[LDA] Lu/Ta co-substituted Hf0.5Zr0.5O2 (monoclinic, P21/c) with cation fractions of 3.12% and 3.12%, respectively, zero external stress, random alloy modelled by one Hf15Zr15LuTaO64 SQS (remark: not checked against measurements): tr(ε_∞)/3 = 5.16
[r²SCAN+rVV10] polar orthorhombic Hf0.5Zr0.5O2 (space group 29) with a cation-site C fraction of 3.12%, zero external stress, random alloy modelled by one Zr16Hf15CO64 SQS (remark: not checked against measurements): tr(ε_∞)/3 = 4.82
[LDA] layered La-doped Pca2₁ ZrO2, La on 12.5% of cation sites filling adjacent cation planes ⊥ b in turn, with compensating vacancies on 3.12% of O sites, no external stress, supercell composition Zr28La4O62 (remark: not checked against measurements): tr(ε_∞)/3 = 5.38
[HSE06] Ba-doped polar orthorhombic Hf0.25Zr0.75O2 (Pca2₁) with Ba on 6.25% of cation sites and charge-compensating vacancies on 3.12% of O sites, zero external stress, random alloy modelled by one Zr23Hf7Ba2O62 SQS (remark: not checked against measurements): tr(ε_∞)/3 = 4.55